Calculated properties

Q: What does DFT-HSE06 give for Bi2AuAs (R3m)?
A: The density of states N(E) averaged over approximately E_F ± 0.4 eV is 0.367 states/eV per atom.